Simulation summary

r²SCAN+rVV10 predicts that TiIn [P4/mmm] has an E_f of -0.3 eV atom⁻¹.

GGA-PBEsol predicts that the (011) surface of Nd3Cu4Ge4 [Immm] has a γ_surf of 1.3 J/m².

the study of a defect (r²SCAN, against HSE06's band edges) gives Sn_P in β-cadmium diphosphide a defect formation energy E_f (EF at midgap, most favorable chemical potentials) of 1.15 eV and a ΔHf of the defect at EF = E_VBM + Eg/2 on its energetically preferred site, in its most favorable growth limit of 1.15 eV.

r²SCAN predicts that the (01-12) surface of Zr6ON [R-3] has a work function of 3.6 eV.

r²SCANh predicts that Cu18Sc17AlO36 [P-3m1] has a volume of 13 Å3/atom.

r²SCAN+rVV10 gives CuSnAsTe [R3m] a magnetic moment of 0.0 μB/atom.

r²SCAN+rVV10 gives CdZn4Te4S [I-4] a volume of 27 Å3/atom.

r²SCAN predicts that the (100) surface of ScO (scandium monoxide) [Fm-3m] (remark: on (100), next to Sc) has an E_ads(dissociated H2, adjacent fragments, r2SCAN) of -1.62 eV.

HSE06 predicts that PrZnSbO [P4/nmm] (remark: 4f levels left out) has a calculated min. direct gap of 0.78 eV.

r²SCAN gives V36Rh17IrC18 [P-6m2] an E_f of -0.6 eV atom⁻¹.

r²SCAN gives AgAl5S8 [F-43m] a G of 36 GPa and an elastic modulus (E) of 97 GPa.

r²SCAN+rVV10 gives the (100) surface of Cu2SiTe3 [Cc] (remark: may be polar) a γ_surf of 0.5 J/m².

r²SCAN predicts that Zr4PtAl [I422] has a G of 22 GPa and an elastic modulus (E) of 62 GPa.

r²SCAN+rVV10 predicts that Hg3Se2S [Cc] has an E_f of -0.2 eV atom⁻¹.

r²SCAN gives the (11-23) surface of MnAl5 [R-3c] a γ_surf of 1.1 J/m².

r²SCAN gives Dy2AlS [Cmcm] a B0 of 80 GPa.

r²SCAN+rVV10 predicts that U8CuSb8Te7 [I4mm] has a volume of 29 Å3/atom.

r²SCANh predicts that Ba16AsP7O24N8 [Cm] has a magnetic moment of 0.0 μB/atom.

r²SCAN predicts that CaCrO4·H2O [Pbca] has a G of 28 GPa and an elastic modulus (E) of 71 GPa.

G0W0@r²SCAN predicts that BiZrO4 [P-1] (start: r²SCAN) has a lowest direct Eg^QP (G0W0 from r2SCAN) of 2.49 eV and a direct QP gap minus fundamental QP gap (G_0W_0 from r2SCAN) of 0.00 eV.

r²SCAN gives the (0001) surface of zirconium thallium carbide MAX phase an Ead of F using r²SCAN of -3.275 eV.

r²SCAN gives the (110) surface of NiGeAs [Pmn21] (no spin) a work function of 4.8 eV.

r²SCAN predicts that the (010) surface of Ti3InC [Cmcm] has a work function of 4.2 eV.

r²SCANh predicts that Mg3In2Se6 [R-3m] has an E_f of -1.1 eV atom⁻¹.